DFT results

When an Au atom occupying a Hf lattice site (AuHf) in ordered Hf0.5Zr0.5O2 in Pc, monoclinic (total magnetic moment 1 μB for q = -4 and 0 μB for q = -5, metastable configuration at q = -4) is calculated with r2SCAN (remark: one charge is never the lowest (negative U); it has rearranged away from the named sites; an unsure charge correction; this method missed its lab check), the transition level above valence band (-4/-5) is 2.80 eV and the transition level below conduction band (-4/-5) is 1.66 eV.
When an I atom occupying a Se lattice site (ISe) in wurtzite cadmium selenide is calculated with HSE06 + a hydrogenic model with r2SCAN's band mass (remark: spin-orbit coupling matters here, and is left out; this method missed its lab check), the transition level above valence band (+1/0) is 1.57 eV and the transition level below conduction band (+1/0) is 0.02 eV.